Formula & Space group & System & Theory & Remark & Result & lab value \\
\hline
cubic Ag$_{2}$O & - & - & hybrid DFT (HSE06) & - & calculated minimum direct energy gap 1.183 eV & band gap 1.2 eV (approximate value) \\
SrLa & - & thin (11$\bar{2}$0)-oriented layer, approximately 12 Å thick, with Na on the outermost Sr sites & DFT (PBEsol) & - & avg. NN distance r$_{NN}$ 3.436 angstrom; geometric thickness (center to center of the outermost atoms) 10.13 angstrom; substituent–host NN distance in the slab 3.779 angstrom & - \\
ZrSnSSe3 & Cm & sheet, 1 layer & DFT (LDA) & - & directional harmonic mean hole mass ⟨1/m$_{h}$*⟩⁻¹ 0.276 m₀ & - \\
ordered In$_{0.5}$Ga$_{0.5}$P(11$\bar{2}$0) slab & P3m1 & slab thickness = 6.1 Å & HSE06@PBE & - & calculated minimum direct energy gap 2.107 eV & bulk In0.5Ga0.5P (alloy, F-43m): band gap 1.98 eV \\
Al2TeSe & - & Sb substituting for Se in a sheet, 1 in 9 & DFT (PBEsol) & doubtful & ionisation energy 5.2 eV & - \\
ScCuP$_{2}$(100) slab & P4/nmm & slab thickness = 7.2 Å & MACE-MPA-0 (machine-learned potential) & - & surface formation energy 1.2 J/m2 & - \\
Cs2Au2I3Br3 & Fmm2 & - & PBE+D3(BJ) & - & directional harmonic mean hole mass ⟨1/m$_{h}$*⟩⁻¹ 0.194 m₀ & - \\
Mg2CdZnO4 & P3m1 & (11-20) surface, 8.3 Å film & DFT (r2SCAN) & - & ionisation energy 5.8 eV & - \\
PtNiGe$_{2}$(100) slab & Pmn2$_{1}$ & slab thickness = 3.6 Å & DFT (PBE) & - & work function φ 4.9 eV & - \\
Ga4TeSe2S & P3m1 & neutral Te-on-Se antisite (site 1 of 2), 32-atom cell & PBE+D3(BJ) & - & average outward relaxation of the first-neighbor shell around the defect 0.054 angstrom; maximum host-atom displacement 0.056 angstrom & - \\
ScTa$_{2}$NbRe$_{2}$ & Cm & - & RPBE & doubtful: it includes the strain energy of another functional's geometry & ΔE$_{f}$ -0.2 eV atom⁻¹ & - \\
Ga$_{2}$Al$_{4}$PAs$_{5}$ & Cm & - & DFT (PBEsol) & - & a-axis lattice constant 14.79 angstrom; cell parameter along the b axis 3.979 angstrom; lattice parameter c 9.497 angstrom & - \\
SiCO$_{4}$ & P2$_{1}$ & B$_{C}$, 1 out of 4 & DFT (PBEsol) & - & total magnetic moment per cell 1 μB; largest on-site spin moment 0.209 μB & - \\
InGaAlN$_{3}$ & Cm & - & DFT (PBEsol) & - & electron band mass 0.16 m₀ & - \\
Hf$_{2}$Ta$_{3}$C$_{5}$(010) slab & Immm & slab thickness = 6.8 Å & WC & doubtful: it includes the strain energy of another functional's geometry & surface formation energy 1.8 J/m2 & - \\
In$_{3}$P$_{2}$Sb(11$\bar{2}$0) slab & P3m1 & slab thickness = 4.4 Å & DFT (PBE) & - & electron affinity (EA) 3.6 eV & - \\